| Compound | Symmetry | Case | Method | Remark | Result |
|---|---|---|---|---|---|
| diamond cubic Si | Fd-3m | S on Si's site next to a vacancy of Si, charge +1, spin 1/2, about Cs symmetry, nucleus: Si with 4 Si at 2.35 to 2.36 Å, 5.92 Å from the atom with the most spin, mean of 2 alike | PBEsol on HSE06 geometries | - | site spin magnetisation (Voronoi-cell integration) 0.017 electrons |
| CH3CH2CH2CH3 adsorbed on Ir(111) | - | - | rev-vdW-DF2 | - | intra-adsorbate C–C bond length 1.52 Å |
| clean Ge(001)-(2×1) surface with Si as the topmost atomic layer | - | reaction SiH2Cl2(g) → SiHCl2* + H* (dissociative adsorption) at the two atoms of one dimer (bare Si and bare Si), surface cell area 2.56 nm² | transition-state theory on rev-vdW-DF2//r2SCAN+rVV10 | r2SCAN+rVV10 missed its lab check on barriers | log10 of the reaction rate per free site in s⁻¹ from the gas at 1 Torr and 300 °C 1.8; log10 of the reaction rate per free site in s⁻¹ from the gas at 1 Torr and 400 °C 1.7; log10 of the reaction rate per free site in s⁻¹ from the gas at 1 Torr and 500 °C 1.7; base-10 logarithm of the rate constant (s⁻¹) at 300 °C, with the adsorbed state as the initial state 10.3; base-10 logarithm of the rate constant (s⁻¹) at 400 °C, with the adsorbed state as the initial state 10.6; base-10 logarithm of the rate constant (s⁻¹) at 500 °C, with the adsorbed state as the initial state 10.8 |
| OH-covered amorphous HfO2 (6.7 nm⁻²) at a HCl coverage of 0.8 nm⁻² | - | surface unit cell of 1.20 nm² | r2SCAN+rVV10 | a rebuilt layer, which a real surface needn't reach; one patch of a glass that a learned potential made | Q_Bader (mean, before modification) of surface O that ends up bonded to 1 added H -1.26 e; q_O from Bader analysis, averaged over surface O with 1 bonded added H, after modification -1.26 e |
| bare Cu(111) | - | reaction HfCp(OMe)3 → Hf(C5H5)(OMe)2* + OMe* (HfCp(OMe)3 = (cyclopentadienyl)trimethoxohafnium), 0.88 nm² cell | r2SCAN+rVV10 | crowded by its periodic images | d_TS(Hf–O) of the bond cleaved in the reaction 3.19 Å; lower bound on the imaginary frequency along the reaction coordinate at the transition state 158 1/cm |
| I-precovered Ru(0001) (5.9 I per nm²) with adsorbed RuOF | - | 1.02 nm² surface supercell | rev-vdW-DF2 | this method missed its lab check on clean surfaces | adsorption energy (negative values indicate binding) -4.02 eV; shift in adsorption energy vs. the clean surface (positive if weaker) 0.95 eV |
| Si–N bond cleavage in the silicon nitride cluster model SiF3-NHSiH3 by HF with HCl in aqueous solution | - | 1 M pre-complexed etchant, +3 explicit H2O, associative route | PBE0-D3(BJ)/SMD//B3LYP-D4 | this method missed its lab check; the change with temperature is unreliable; ωB97M-V's Si-N barriers are far below those from measured etch rates | log10 of the Eyring rate constant per bond (s⁻¹) at 80 °C and 1 M preassociated etchant 4.1 |
| amorphous-phase InGaZnO4 | - | O atom (neighbours Zn at 2.04 Å (which has 4 O), In at 2.08 Å (5 O), Zn at 2.09 Å (4 O), In at 2.11 Å (5 O); 2.75 Å from the defect) at an O vacancy (charge 0; the missing O was bonded to 2 In and 1 Zn; nearest metals Zn at 1.7 Å, In at 1.8 Å, In at 2.2 Å, Zn at 2.7 Å and Zn at 3.1 Å) | r2SCAN with a full core hole | such values missed their lab check; a learned potential made the glass | O K-edge XAS onset shift vs. the same atom in the defect-free structure -0.54 eV; O K-edge XANES centroid shift (same atom, with defect minus without) -0.03 eV |
| polar Pca2₁ HfO2 containing Co on 3.12% of cation sites together with compensating O-site vacancies on 1.56% of O sites | - | fully relaxed Hf31CoO63 supercell, one special quasi-random structure | LDA | not checked against measurements; the gap is narrow, which makes responses unsure | K_VRH 227 GPa; arithmetic mean of the Voigt and Reuss shear moduli 111 GPa |
| hexagonal GaN | - | W-on-Ga substitution, total magnetic moment 1 μB for q = +2 and 2 μB for q = +1 | HISS | such values missed their lab check | emission bandwidth at 0 K for electron capture by a center of charge +2 0.48 eV; emission bandwidth at 0 K for hole capture by a center of charge +1 0.48 eV |
| neutral Zn atom interacting with a neutral La atom in vacuum | - | for the lowest-energy unrestricted determinant found | scalar-relativistic LDA | unlike r2SCAN's | N_α − N_β at R = 1.8 Å 3 |
| sinoite (Si2ON2) | - | Ga-on-Si substitution | DD-RSH-CAM | - | d_min(Ga–O), q = +1 1.74 Å; distance of the Ga atom from the lattice site, charge +1 0.17 Å; d_min(Ga–O), q = 0 1.76 Å; distance of the Ga atom from the lattice site, charge 0 0.18 Å; d_min(Ga–O), q = -1 1.79 Å; distance of the Ga atom from the lattice site, charge -1 0.06 Å |
| dried non-crystalline SiO2 featuring exposed, strained Si sites and free OH groups at an areal density of 1.4 nm⁻² | - | reaction PH2(tBu) → PH2* + tBu* (opening one of the surface's Si-O bonds; PH2(tBu) = (tert-butyl)phosphine), 1.45 nm² surface unit cell | HSE06-D3(BJ)//r2SCAN+rVV10 | not checked against measurements; one patch of a glass that a learned potential made; the slab has a lower form | reaction energy from the separated reactants to the adsorbed products, with the surface annealed -0.90 eV |
| water-solvated [Ti(C6H8N3O2)(OH)3] complex | - | distorted octahedral, singlet, ligand bound by 1 amine N, 1 carboxyl O and 1 ring N, protonated at ring N; ligand, in any protonation state: L-histidinate | B3LYP-D4/C-PCM with no outer waters | - | maximum harmonic vibrational wavenumber 3816 1/cm |
| nonpolar Pbcn phase of HfO2 with 3.12% cation-site Nb and 1.56% anion-site N substitution | - | fully relaxed Hf31NbO63N supercell, one special quasi-random structure | PBEsol | not checked against measurements | energy difference from the polar Pca2_1 phase, E − E(Pca2_1) 58.5 meV per formula unit |
| gas-phase dissociative electron attachment e⁻ + SbH2(OMe) → SbH2⁻ + OCH3 | - | - | ωB97M-V//ωB97X-D3(BJ) | not checked against measurements | thermodynamic threshold energy at 0 K 1.34 eV |
| indium arsenide (InAs) | F-43m | under [111] uniaxial tensile stress | r2SCAN | - | shortest In–As bond length at peak stress among bonds present in the unstrained crystal 2.67 Å; maximum In–As bond length at peak stress (bonds as defined in the unstrained crystal) 3.03 Å |
| N2 adspecies on the Si termination of Mo5Si3(110) | - | - | optB88-vdW//rev-vdW-DF2 | the same calculation in rev-vdW-DF2 missed its lab check | adsorption energy (negative values indicate binding) -0.50 eV; formation energy with NH3(g) and H2(g) as reference states 1.05 eV |
| reaction RuCp2* → Ru(cyclo[CCHCHCHCH])(Cp)* + H* on Al-terminated RuAl(100) precovered with 22.3 Ru per nm² | - | 1.61 nm² surface supercell | optB88-vdW//rev-vdW-DF2 | the same calculation in rev-vdW-DF2 missed its lab check on clean surfaces' barriers; the barrier may be far too high, as the path may not begin at the reactant's lowest pose; the program warned about an electronic state; the search may have missed a lower arrangement of the layer | transition-state energy referenced to the vapor-phase reactant -4.25 eV |
| regular arsenic-arsenic bond near the interface of Al2O3 with the arsenic-terminated (001) face of In0.5Ga0.5As | - | 1.2 Å into the In0.5Ga0.5As from interface 2, the lower As-terminated (001) face of In0.5Ga0.5As against Al2O3, total charge 0, reaction: As-As + H2O → As-OH + H-As | r2SCAN+rVV10 | one path at one site in one model; an end point may not be fully relaxed; a doubtful saddle; no saddle lies above both ends; more than one step, with one saddle converged; not checked against measurements | transition-state energy, E_TS, with the bare neutral site and H2O in the gas phase as the energy zero 0.16 eV |
| indium zinc oxide (amorphous, 1 In per 3 Zn) | - | O atom (bonded to 4 Zn at 1.98 to 2.14 Å), pristine, quenched model 1 | HSE06 on r2SCAN geometries | such values missed their lab check; a learned potential made the glass | ¹⁷O NMR quadrupolar coupling parameter C_Q -1.91 MHz |
| the gas-phase dissociative electron attachment e⁻ + WEtCl5 → WCl5⁻ + C2H5 | - | - | ωB97M-V//ωB97X-D3(BJ) | not checked against measurements; far from the other functionals | thermodynamic threshold energy at 0 K -2.79 eV |
| a-SiN:H ([H] = 20 at.%, cell composition Si44N62H26) | - | reaction Si-H + HBr → Si-Br + H2 of one molecule with one Si-H bond, at one Si–H bond of length 1.48 Å chosen for an energetically low product, with nearest neighbours 1 H and 3 N for the attacked atom and 1 Si for the leaving atom | PBE0-D3(BJ) on r2SCAN+rVV10 geometries | the glass is a bond-switching model | calculated gamma-point energy gap of the simulation cell before exposure to the molecule 5.20 eV; calculated Γ-point band gap of the supercell in the pre-reaction complex 5.19 eV; calculated transition-state band gap at Γ 4.50 eV; calculated band gap E_g of the simulation cell (Γ point, product) 5.10 eV |
| TiO2 in the α-PbO2 structure with 2 Ti replaced by Er and 1 oxygen vacancy in a cell of 12 formula units | - | stress-free, lowest-energy arrangement identified | PBEsol | the same calculation in r2SCAN+rVV10 missed its lab check; the rutile cell can't hold a distortion that may lower it; the α-PbO2-type cell is partly reconstructed; these methods wrongly put other TiO2 phases below rutile; the α-PbO2-type cell's phonons weren't tested | total-energy difference (this phase minus rutile) -66.9 meV per formula unit |
| gaseous TaF4(OH) | - | name: tetrafluoro(hydroxo)tantalum | ωB97X-D3(BJ) | - | Hirshfeld charge on Ta 1.00 e; least positive Hirshfeld partial charge among the fluorine atoms -0.25 e; most positive stockholder (Hirshfeld) charge of any F atom -0.21 e; Hirshfeld charge on the OH ligand -0.10 e |
| amorphous InGaZnO_x (In/Ga/Zn molar ratio 1/1/2) | - | Zn atom (bonded to 4 O; 2.94 Å from the defect) at interstitial H (charge -1; as H on metal; nearest metals Zn at 1.7 Å, In at 1.9 Å, Zn at 2.3 Å, Zn at 2.9 Å and Ga at 3.1 Å) | r2SCAN | such values missed their lab check; a learned potential made the glass; usually not the lowest form at this charge; includes a lasting rearrangement of the glass | C_Q (e²qQ/h) of ⁶⁷Zn 28.4 MHz; asymmetry parameter η of the electric field gradient tensor 0.35 |
| intermetallic HfAl | Cmcm | Hf vacancy | RPBE | the same calculation in r2SCAN missed its lab check on diffusion in compounds; a lower path may exist | activation energy for migration along [010] 1.97 eV; total diffusion barrier along the b axis including defect formation, at stoichiometry and 300 °C 4.66 eV |
| an O vacancy with added 2 H near the interface of nitrided SiO2 on the polar faces of 4H-SiC | - | 0.9 Å into the amorphous SiO2 from interface 1, the Si face, (0001), of 4H-SiC against nitrided SiO2 | r2SCAN | one site in one model; this method missed its lab check | equilibrium Si-H bond length, charge state 0 1.461 Å; harmonic Si-H stretching-mode wavenumber (q = 0) 2345 1/cm; anharmonically corrected Si-H stretching frequency, q = 0 2285 1/cm; harmonic vibrational frequency of the Si-D stretch, charge 0 1687 1/cm; anharmonic Si-D stretch wavenumber at charge state 0 1656 1/cm |
| second transition state in the aqueous cleavage of the Hf-O bond of Hf(OH)3-OTi(OH)3 (a cluster model of doped or mixed HfO2) by F⁻ | - | 3 further explicit waters, etchant at 1 mol/L, a path on which the metal first binds the new group; at this point: H transfer | B3LYP-D4/C-PCM | - | Hf-O bond distance (bond to the leaving group) 2.143 Å; magnitude of the imaginary wavenumber 424 1/cm |
| hydroxylated m-ZrO2(-111) with 4.5 bridging OH/nm² | - | reaction Ru(tmm)(CO)3 → Ru(tmm)(CO)2* + CO (Ru(tmm)(CO)3 = tricarbonyl(trimethylenemethane)ruthenium) at a full inhibitor layer of (dimethylamino)trimethylsilane (bound by SiMe3(NMe2) + H* → SiC3H9* + C2H7N; 3.0 per nm²), 1.33 nm² slab cell, gas phase at 10 Pa | transition-state theory on HSE06-D3(BJ)//r2SCAN+rVV10 | not checked against measurements; from a constrained structure, not a true saddle; the final products' energy is unknown; with estimated vibrations | log10(net TOF / s⁻¹) at 150 °C, without competing reactions -42.7; log10(net TOF / s⁻¹) at 250 °C, without competing reactions -34.7; log10(net TOF / s⁻¹) at 350 °C, without competing reactions -29.2 |
| dissociation of adsorbed SiIN(CH3)2 into adsorbed N(CH3)2 and SiI on the Si-terminated C54 TiSi2(111) surface | - | - | harmonic transition-state theory on RPBE//rev-vdW-DF2 | - | log10 k_fwd (s⁻¹) at 200 °C 7.0; log10 k_fwd (s⁻¹) at 300 °C 8.0; log10 k_fwd (s⁻¹) at 400 °C 8.7 |
| BuSH adsorbed on bare W(110) | - | coverage 0.88 per nm², intact | r2SCAN+rVV10 | at best metastable, as a reacted form is lower in r2SCAN+rVV10 | shortest adsorbate–surface S–W distance 2.42 Å; largest change in S–C bond distance upon adsorption 0.031 Å; largest change in S–H bond distance upon adsorption 0.020 Å |